Calculated properties

| Compound | Symmetry | Case | Functional | Remark | Result |
|---|---|---|---|---|---|
| Sc<sub>5</sub>Co<sub>4</sub>Ni | P4/mmm | +0.8% axial strain in the [100] direction | SevenNet-l3i5 (machine-learned potential) | - | wavenumber of the lowest-lying optical phonon at the Brillouin zone centre (negative if imaginary) 45.87 cm^-1 |
| In2Ga4PBi5 | P3m1 | - | HISS | - | cell volume per atom 31.2 A^3/atom |
| Sr<sub>2</sub>SnF<sub>8</sub> | C2/m | - | SevenNet-0 (machine-learned potential) | - | arithmetic mean of the Voigt and Reuss shear moduli 19.02 GPa; E<sub>VRH</sub> 50.89 GPa; VRH Poisson's ratio 0.338; polycrystalline longitudinal sound velocity 4.358 km/s; shear sound speed (polycrystalline) 2.158 km/s; Debye temperature derived from elastic moduli 283.4 K |
| In<sub>5</sub>ScN<sub>6</sub> | P31m | - | PET-OMat-S (machine-learned potential) | - | bulk modulus B 121 GPa |
| CrTaAs<sub>2</sub> | P-3m1 | - | DFT-PBEsol | - | elastic tensor component C<sub>33</sub> 206.9 GPa; elastic tensor component C<sub>44</sub> 149.3 GPa; max. Γ phonon freq. (computed cell) 266.3 cm^-1; highest spin magnetic moment among all atomic sites 2.490 μB; VRH Poisson's ratio 0.270; polycrystalline longitudinal sound velocity 4.949 km/s |
| TaNb<sub>2</sub>Cr<sub>2</sub>Mo | Cmmm | (010) plane strained biaxially by +2.4% | DFT-r2SCAN | - | cell volume per atom 15.8 A^3/atom |
| In<sub>4</sub>N<sub>2</sub>PSb | P3m1 | (0001) plane strained biaxially by -3% | r²SCAN+D3(BJ)-ATM | - | mean in-plane stress σ<sub>∥</sub> (positive = tensile) -3.664 GPa |
| BeCd<sub>4</sub>Se<sub>5</sub> | I-4 | at a pressure of 2 GPa | DFT-r2SCAN | - | ε(0) 9.5 |
| Ca<sub>2</sub>MgSe<sub>3</sub> | P-3m1 | - | WC | - | formation energy per atom -1.79 eV per atom |
| AuSn<sub>2</sub> | R-3m | - | LDA+SOC | - | density of states within about 0.2 eV of the Fermi energy 0.505 states/eV per atom; mean carrier speed at the Fermi energy 8.981 10⁵ m/s |
| Sc4Au3In | R-3m | at 3 GPa | DFT-r2SCAN | - | lattice parameter along the a axis 4.797 angstrom; unit-cell parameter c 23.53 angstrom; ρ<sub>calc</sub> 9.409 g/cm^3; mean NN distance 2.861 angstrom; minimum first-shell distance around In 2.987 angstrom; longest In–X distance (X = first-shell neighbor) 3.275 angstrom |
| Mg<sub>3</sub>Cu<sub>6</sub>Al<sub>2</sub>Ga | C2/m | - | optPBE-vdW | - | density of states within about 0.4 eV of the Fermi energy 0.269 states/eV per atom; energy of mixing ΔE<sub>mix</sub> (reference states: MgCu<sub>2</sub>Ga and MgCu<sub>2</sub>Al, both in space group P4/mmm) 4.122 meV atom⁻¹ |
| In<sub>3</sub>GaP<sub>3</sub>Sb | R3m | +1.5% axial strain in the [1-100] direction | PBE0 | - | calculated minimum direct band gap 1.267 eV; E<sub>strained</sub> − E<sub>unstrained</sub> 1.786 meV atom⁻¹; uniaxial stress σ (positive in tension) 1.454 GPa |
| RuCu<sub>2</sub>Al<sub>4</sub> | I4/mmm | - | DFT-r2SCAN | - | cell volume per atom 14.4 A^3/atom |
| HgZn<sub>7</sub>S<sub>7</sub>Se | P3m1 | - | optB88-vdW | - | calculated E<sub>gap</sub> 0.36 eV |
| trigonal InGaAl4Sb6 | P3m1, trigonal | - | HLE17 | - | calculated minimum direct band gap 0.335 eV |
| ZrSn<sub>2</sub>S<sub>4</sub>Se<sub>2</sub> | P3m1 | [11-20] axis strained by +3%, remaining dimensions unchanged | optB88-vdW | - | calculated minimum direct band gap 0.927 eV |
| SrCaS<sub>4</sub> | P2/c | - | DFT-HSE06 | without LO-TO splitting | maximum zone-center phonon frequency (no LO-TO splitting) 491 cm^-1 |
| Nb<sub>2</sub>PtSi<sub>2</sub> | Immm | - | DFT-PBEsol | - | wavenumber of the lowest-lying optical phonon at the Brillouin zone centre (negative if imaginary) 114.0 cm^-1; electron-phonon coupling parameter 0.296; 300 K electron mean free path 7.957 nm |
| Mg<sub>2</sub>HgZn<sub>2</sub>Se<sub>5</sub> | I-4m2 | at a pressure of 0.5 GPa | DFT-PBEsol | without LO-TO splitting | maximum zone-center phonon frequency (no LO-TO splitting) 331 cm^-1 |
| TiSiC<sub>2</sub> | P-4m2 | at a pressure of 5 GPa | DFT-HSE06 | - | calculated minimum direct band gap 1.535 eV |
| Ir<sub>2</sub>ZnSi | P4/mmm | - | r²SCAN-L | doubtful | mean carrier speed at the Fermi energy 6.175 10⁵ m/s |
| HfTiHg | P4/nmm | - | PET-OMAD-S (machine-learned potential) | - | elastic tensor component C<sub>44</sub> 53.85 GPa; VRH Poisson's ratio 0.400 |
| CaMg5Se6 | C2/m | +1% biaxial strain in the (100) plane, other dimensions held | r²SCAN+rVV10 | - | E<sub>strained</sub> − E<sub>unstrained</sub> 2.049 meV atom⁻¹; mean in-plane stress σ<sub>∥</sub> (positive = tensile) 1.514 GPa |
| ZnCd<sub>2</sub>HgS<sub>3</sub>Se | Pm | - | DFT-PBEsol | - | m<sub>e</sub>* 0.07 m₀ |
| Cd5STe4 | R3m | -0.8% uniaxial strain along [1-100] | DFT-r2SCAN | - | wavenumber of the lowest-lying optical phonon at the Brillouin zone centre (negative if imaginary) 21.01 cm^-1 |
| SrMoS<sub>4</sub> | I4<sub>1</sub>/a | - | r²SCAN+D3(BJ)-ATM | - | formation energy per atom -1.20 eV per atom |
| In<sub>3</sub>Al<sub>2</sub>P<sub>2</sub>Sb<sub>3</sub> | R3m | at the lattice parameters of In<sub>3</sub>Ga<sub>2</sub>P<sub>2</sub>Sb<sub>3</sub> | DFT-PBEsol | - | calculated E<sub>gap</sub> 0.00 eV |
| Na<sub>2</sub>Al<sub>2</sub>P<sub>2</sub>S | C2/m | - | DFT-r2SCAN | - | ρ<sub>calc</sub> 2.164 g/cm^3; mean NN distance 2.464 angstrom; lattice parameter along the a axis 13.06 angstrom; length of lattice vector b 3.830 angstrom; unit-cell parameter c 6.975 angstrom; conventional unit cell angle β 121.4 degrees |
| wurtzite AlN | P6<sub>3</sub>mc | -0.5% axial strain in the [0001] direction | DFT-r2SCAN | - | E<sub>strained</sub> − E<sub>unstrained</sub> 0.278 meV atom⁻¹; uniaxial stress σ (positive in tension) -1.704 GPa |
| PbCd4Se5 | Imm2 | - | revM06 | - | calculated minimum direct band gap 3.482 eV |
| CdGe3C2 | P3m1 | at 5 GPa | DFT-r2SCAN | - | lattice parameter along the a axis 3.415 angstrom; unit-cell parameter c 9.458 angstrom; ρ<sub>calc</sub> 6.161 g/cm^3; mean NN distance 1.964 angstrom; avg. NN distance at the Cd site (3 neighbors) 2.243 angstrom |